Calculated properties

Task: estimate the MACE-MPA-0 (machine-learned potential) result for Cu1 Mn1 Pt1 Sc1 (No. 216).
Answer: volume 15.9 Å³ per atom

Q: What does MACE-MPA-0+D3(BJ) (machine-learned potential) give for Ir1 La6 O12 (No. 148) (+2.4% [0001] uniaxial strain)?
A: The volume is 16.1 Å³ per atom.

Task: estimate the HSE06 hybrid DFT result for Cu1 Ir4 Sn4 Zn1 (No. 12).
Answer: volume 17.8 Å³ per atom

Task: estimate the optB88-vdW result for Ca1 Cs2 F2 H2 (No. 139) (at 4 gigapascals).
Answer: volume 20.0 Å³ per atom